{"compound": "amorphous InGaZnO4 (cooled at 270 K/ps)", "system": "O atom (of a hydroxyl; neighbours In at 2.16 Å (which has 6 O), In at 2.25 Å (6 O), Zn at 2.26 Å (5 O), Zn at 2.45 Å (5 O); H at 0.969 Å; 0.97 Å from the defect) at interstitial H (charge +1; as a hydroxyl; nearest metals In at 2.5 Å, Zn at 2.5 Å, Zn at 2.7 Å, Zn at 2.7 Å and In at 2.7 Å), 1 eV broadening, energy scale calibrated to ZnO's measured peak", "method": "r2SCAN with half a core hole", "remark": "not checked against measurements; a learned potential made the glass", "O K-edge XAS peak cross-section (1st of 3 peaks) [Mb]": 1.14, "maximum cross-section σ_max of O K-edge absorption peak 2 of 3 [Mb]": 1.11, "oxygen K-edge X-ray absorption cross section at peak 3 of 3 [Mb]": 0.45}